Computed values

Calculations on AgBC4N4 (space group P-43m) with r2SCAN yield a bulk modulus of 37 GPa.
Calculations on PdK2S2 (space group Immm) with PET-OMAD-S (machine-learned potential) yield a bulk modulus of 36 GPa.
With PBEsol, we obtain for CoNb2Sb (space group P21/m) a bulk modulus of 170 GPa.
Calculations on ordered InP0.6As0.4 (space group C2) with PBEsol yield a bulk modulus of 62 GPa.
With SevenNet-0 (machine-learned potential), we obtain for Ni3Co3Ir (space group R3m) a bulk modulus of 248 GPa.
With EAM (force field), we obtain for AlCu4Ag2 (space group R3m) a bulk modulus of 111 GPa.
Calculations on SnGeO4 (space group Cmmm) with r2SCAN yield a bulk modulus of 230 GPa.
With PBEsol, we obtain for MgSnF6 (space group R-3) a bulk modulus of 18 GPa.
Calculations on Cd2SnPbP3Bi (space group P1) with MACE-MPA-0 (machine-learned potential) yield a bulk modulus of 35 GPa.
With PET-OMat-S (machine-learned potential), we obtain for FeCa2O3 (space group Immm) a bulk modulus of 87 GPa.
Calculations on InMgCu2Ag2Sc2 (space group P-4m2) with r2SCAN yield a bulk modulus of 92 GPa.
Calculations on Ag2Pt5Zr (space group I4/mmm) with PBEsol yield a bulk modulus of 209 GPa.
With MACE-MPA-0 (machine-learned potential), we obtain for ordered Cd0.125Zn0.875Se (space group P3m1) a bulk modulus of 56 GPa.
Calculations on NiRu9 (space group P-6m2) with GFN1-xTB (tight binding) yield a bulk modulus of 176 GPa.
With HSE06, we obtain for GaAg2Ca3 (space group P4/mmm) a bulk modulus of 36 GPa.
With PET-MAD-S 1.6 (machine-learned potential), we obtain for Tl2MgBr2Cl2 (space group I4/mmm) a bulk modulus of 25 GPa.
Calculations on Sn3Ge2SiN8 (space group R3m) with PET-OMat-S (machine-learned potential) yield a bulk modulus of 189 GPa.
With SOGGA, we obtain for Al4In2As5Sb (space group P3m1) a bulk modulus of 64 GPa.
Calculations on YAgCuPb (space group F-43m) with r2SCAN yield a bulk modulus of 77 GPa.
Calculations on Ir4AgGa3 (space group P4/mmm) with PET-MAD-S 1.6 (machine-learned potential) yield a bulk modulus of 207 GPa.
Calculations on Rb3CrH6 (space group Fm-3m) with LDA yield a bulk modulus of 29 GPa.
With LDA, we obtain for Heusler Co2FeIn (space group Fm-3m) a bulk modulus of 204 GPa.
Calculations on Co2UGe2 (space group P4/mmm) with MACE-MPA-0 (machine-learned potential) yield a bulk modulus of 142 GPa.
Calculations on Mg4S2I3Br (space group Cm) (on the lattice of Mg4Se2I3Br) with PET-OMat-S+D3(BJ) (machine-learned potential) yield a bulk modulus of 15 GPa.